DFT results

DFT (PBEsol) predicts that C_N (site 4 of 4) in WMoN2 [P3m1, No. 156] (site fraction 1/16) has a N(E) within ~0.4 eV of EF of 0.428 states/eV per atom.
TPSS predicts that Cr3Si [Pm-3n, No. 223] has a N(E) within ~0.4 eV of EF of 0.676 states/eV per atom.
SCAN predicts that Hf2NbTaTiC5 [Imm2, No. 44] has a N(E) within ~0.4 eV of EF of 0.244 states/eV per atom.
DFT (PBEsol) predicts that Sc2Pd3Al3 [P-4m2, No. 115] has a N(E) within ~0.4 eV of EF of 0.689 states/eV per atom.
DFT (PBE) gives Ag_Bi in maldonite (Au2Bi) (site fraction 1/8) (remark: doubtful) a N(E) within ~0.4 eV of EF of 0.280 states/eV per atom.
DFT (PBE) gives Pb substituting for Hf in HfZrN2 [Pmma] (12.5% Pb) a N(E) within ~0.4 eV of EF of 0.268 states/eV per atom.
DFT (PBEsol) predicts that As_Si in FeB-type LaSi (site fraction 1/16) has a N(E) within ~0.4 eV of EF of 0.800 states/eV per atom.
DFT (PBEsol) predicts that MoAlB MAB phase has a N(E) within ~0.4 eV of EF of 0.232 states/eV per atom.
r2SCAN meta-GGA predicts that V_Pd^0 (next to 10 Ni and 2 Pd) in PdNi [C2/m, No. 12] (24 atoms per supercell) has a N(E) within ~0.4 eV of EF of 0.959 states/eV per atom, a near-EF spin polarization of -64.88 %, a total magnetic moment per cell of 13.15 Bohr magnetons and a highest spin moment of any atom of 1.032 Bohr magnetons.
DFT (PBEsol) gives Hf_Nb in TaNb2P3 [P-6m2, No. 187] (site fraction 1/8) a N(E) within ~0.4 eV of EF of 0.339 states/eV per atom.
DFT (PBE) gives SnSiGeC [R3m, No. 160] a N(E) within ~0.4 eV of EF of 0.068 states/eV per atom.
DFT (PBEsol) gives Se3S [Im-3m, No. 229] a N(E) within ~0.4 eV of EF of 0.495 states/eV per atom, a G_Hill of 11.80 GPa, a modulus of elasticity (Hill average) of 33.85 GPa and a Poisson's ratio from the Hill-averaged bulk and shear moduli of 0.434.